First-principles data

Crystal, Theory, Remark, Result
"600 °C-annealed BP with a BAs content of 35% and magnesium doping of 10^18.5 cm⁻³ (growth conditions: 700 °C, anion share 0, 10^−1 bar hydrogen)", VASP (PBEsol with hybrid band edges), -, common logarithm of the number of holes per cubic centimeter 15.02; acceptor level EA 0.160 eV; compensating charge density (log10 of the value in cm⁻³) 18.02; supersaturation Δμ 3.39 eV
"lithium-doped ZnTe with a dopant concentration of 10^17 cm⁻³, grown at 900 °C and anion share 0", VASP (PBEsol with hybrid band edges), -, common logarithm of the number of holes per cubic centimeter 16.71; compensating charge density (log10 of the value in cm⁻³) 16.5; log10 of the solubility limit in cm⁻³ 20.90; supersaturation Δμ -0.794 eV
"aluminum-doped 4H-SiC with a doping concentration of 10^17.5 cm⁻³, annealed at 1200 °C after growth at 1200 °C, an anion share of 1 and a hydrogen pressure of 10^−1 bar", VASP (PBEsol), "hydrogen from H2 or its compound with the anion, whichever gives it the lower chemical potential", common logarithm of the number of holes per cubic centimeter 17.09; supersaturation Δμ -0.976 eV
"zinc-doped GaAs with a dopant concentration of 10^20 cm⁻³, grown at 900 °C and anion share 0.6", VASP (PBEsol with hybrid band edges), -, common logarithm of the number of holes per cubic centimeter 19.98; log10 of the solubility limit in cm⁻³ 20.26; supersaturation Δμ -0.0969 eV
Ag-doped (10^18.55 cm⁻³) SnSe alloyed with 10% SnS and grown at 400 °C with an anion share of 0.85, our DFT code (r2SCAN), -, common logarithm of the number of holes per cubic centimeter 19.62
"beryllium-doped BAs with a dopant concentration of 10^19.25 cm⁻³, grown at 900 °C and anion share 1", "HSE (25% exact exchange, 33% in cubic BN) defect energies in mass action", -, common logarithm of the number of holes per cubic centimeter 19.25; supersaturation Δμ 0.132 eV
"diamond (C) containing 10^20.05 B atoms/cm³, synthesized in 10^−1 bar of hydrogen at 800 °C and subsequently heat-treated at 600 °C", our DFT code (r2SCAN), "hydrogen from H2 or its compound with the anion, whichever gives it the lower chemical potential", common logarithm of the number of holes per cubic centimeter 19.73; log10 of the solubility limit in cm⁻³ 18.31; supersaturation Δμ 0.761 eV
"cadmium-doped GaSb with a dopant concentration of 10^19.15 cm⁻³, grown at 700 °C and anion share 0.8", VASP (PBEsol with hybrid band edges), -, common logarithm of the number of holes per cubic centimeter 19.15; acceptor level EA 0.0118 eV; supersaturation Δμ -0.363 eV
"sodium-doped SnS with a dopant concentration of 10^19.9 cm⁻³, grown at 700 °C and anion share 1", HSE (33% exact exchange) defect energies in mass action, -, common logarithm of the number of holes per cubic centimeter 19.98; supersaturation Δμ -0.129 eV
Ga-doped Ge (10^20.2 cm⁻³) grown at 650 °C, VASP (PBEsol), -, common logarithm of the number of holes per cubic centimeter 20.20; supersaturation Δμ -0.446 eV
"ZnTe with 1% CdTe, doped with 10^17.4 cm⁻³ As, grown at 950 °C with anion share 0.5", our DFT code (r2SCAN), -, common logarithm of the number of holes per cubic centimeter 18.45; supersaturation Δμ -1.07 eV
"beryllium-doped BP with a dopant concentration of 10^19 cm⁻³, grown at 1100 °C and anion share 0.4", our DFT code (r2SCAN), -, common logarithm of the number of holes per cubic centimeter 18.85; supersaturation Δμ -0.144 eV
"SnSe, doped with 10^18.8 cm⁻³ Na, grown at 500 °C with anion share 1", VASP (PBEsol), -, common logarithm of the number of holes per cubic centimeter 20.11; acceptor level EA 0.00147 eV; compensating charge density (log10 of the value in cm⁻³) 13.49; supersaturation Δμ -0.444 eV
As-doped (10^19.35 cm⁻³) ZnTe alloyed with 10% CdTe and grown at 500 °C with an anion share of 0.5, VASP (PBEsol with hybrid band edges), -, common logarithm of the number of holes per cubic centimeter 19.18; acceptor level EA 0.0519 eV; compensating charge density (log10 of the value in cm⁻³) 18.57; supersaturation Δμ 0.537 eV
"zinc-doped GaAs with a dopant concentration of 10^20.7 cm⁻³, annealed at 550 °C after growth at 1000 °C, an anion share of 0.69 and a hydrogen partial pressure of 10^−1 bar", HSE (33% exact exchange) defect energies in mass action, -, common logarithm of the number of holes per cubic centimeter 20.52; supersaturation Δμ 0.142 eV
"niobium-doped WSe₂ with a dopant concentration of 10^19.5 cm⁻³, annealed at 425 °C after growth at 1000 °C, an anion share of 0.3 and a hydrogen partial pressure of 10^−3.5 bar", our DFT code (r2SCAN), -, common logarithm of the number of holes per cubic centimeter 19.27; supersaturation Δμ -0.841 eV
"beryllium-doped GaAs with a dopant concentration of 10^18.7 cm⁻³, grown at 600 °C and anion share 0.7", VASP (PBEsol with hybrid band edges), -, common logarithm of the number of holes per cubic centimeter 18.70; acceptor level EA 0.0202 eV; compensating charge density (log10 of the value in cm⁻³) 15.18; supersaturation Δμ -0.401 eV
"niobium-doped MoSe₂ with a dopant concentration of 10^20.7 cm⁻³, grown at 1100 °C and anion share 0.6", HSE06 defect energies with mass action, -, common logarithm of the number of holes per cubic centimeter 20.70; supersaturation Δμ -0.164 eV
Li-doped (10^17.9 cm⁻³) CuBr alloyed with 50% CuI and grown at 280 °C with an anion share of 1, VASP (PBEsol with hybrid band edges), -, common logarithm of the number of holes per cubic centimeter 18.40; acceptor level EA 0.194 eV; compensating charge density (log10 of the value in cm⁻³) 18.24
"GaAs with 20% GaP, doped with 10^18.8 cm⁻³ Be, grown at 1000 °C with anion share 0.4", VASP (PBEsol), -, common logarithm of the number of holes per cubic centimeter 18.80; supersaturation Δμ -0.853 eV
"beryllium-doped GaSb with a dopant concentration of 10^18.4 cm⁻³, grown at 450 °C and anion share 0.55", our DFT code (r2SCAN), -, common logarithm of the number of holes per cubic centimeter 18.41; acceptor level EA 0.00997 eV; supersaturation Δμ -0.529 eV
"WS2, doped with 10^20.7 cm⁻³ Nb, grown at 700 °C with anion share 1", our DFT code (r2SCAN), -, common logarithm of the number of holes per cubic centimeter 20.70; supersaturation Δμ 0.203 eV
Li-doped (10^18.9 cm⁻³) ZnTe alloyed with 20% CdTe and grown at 950 °C with an anion share of 1, VASP (PBEsol), -, common logarithm of the number of holes per cubic centimeter 19.39; acceptor level EA 0.0457 eV; supersaturation Δμ -0.657 eV
"Si, doped with 10^19.4 cm⁻³ B, grown at 1200 °C with 10^−3.5 bar of hydrogen", VASP (PBEsol with hybrid band edges), -, common logarithm of the number of holes per cubic centimeter 19.40; compensating charge density (log10 of the value in cm⁻³) 13.39
"ZnTe, doped with 10^16.7 cm⁻³ As and 10^17.4 cm⁻³ O, grown at 700 °C with anion share 0.6", VASP (PBEsol with hybrid band edges), -, common logarithm of the number of holes per cubic centimeter 16.72; acceptor level EA 0.0495 eV; supersaturation Δμ 0.715 eV
"cadmium-doped GaSe with a dopant concentration of 10^17 cm⁻³, grown at 750 °C and anion share 1", HSE06 defect energies in mass action, -, common logarithm of the number of holes per cubic centimeter 15.79; compensating charge density (log10 of the value in cm⁻³) 14.04; log10 of the solubility limit in cm⁻³ 16.74; supersaturation Δμ 0.0967 eV
"4H-SiC, doped with 10^18 cm⁻³ Ga, grown at 1400 °C with anion share 1", VASP (PBEsol), -, common logarithm of the number of holes per cubic centimeter 17.45; supersaturation Δμ -0.258 eV
"Si, doped with 10^18.7 cm⁻³ Ga and 10^20 cm⁻³ Sn, grown at 750 °C with 10^0 bar of hydrogen", VASP (PBEsol with hybrid band edges), -, common logarithm of the number of holes per cubic centimeter 18.57
"CuGaSe₂:Na (N_Na = 10^18.5 cm⁻³, T_growth = 600 °C, anion share = 1, Cu share = 1)", VASP (PBEsol with hybrid band edges), -, common logarithm of the number of holes per cubic centimeter 17.70; compensating charge density (log10 of the value in cm⁻³) 19.79; supersaturation Δμ -0.0766 eV
Nb-doped (10^19.4 cm⁻³) MoTe₂ alloyed with 15% MoSe₂ and grown at 675 °C with an anion share of 0.1, VASP (PBEsol with hybrid band edges), -, common logarithm of the number of holes per cubic centimeter 18.77; supersaturation Δμ -0.492 eV
B-doped Si (10^19.95 cm⁻³) grown at 1200 °C, VASP (PBEsol with hybrid band edges), -, common logarithm of the number of holes per cubic centimeter 19.95; compensating charge density (log10 of the value in cm⁻³) 13.73; supersaturation Δμ -0.00111 eV
"(Cu, S)-codoped ZnTe (10^17.26 and 10^17.5 cm⁻³, respectively) grown at 1000 °C and an anion share of 0.8", VASP (PBEsol), -, common logarithm of the number of holes per cubic centimeter 19.25; compensating charge density (log10 of the value in cm⁻³) 13.74; log10 of the solubility limit in cm⁻³ 20.58; supersaturation Δμ -0.825 eV